First-principles data

As2Ga2In5P5 (Imm2), Si atom occupying an As lattice site (next to 4 In), 1 out of 4; HSE (remark: doubtful: the cell isn't fully relaxed); substitution energy E_sub 1.85 eV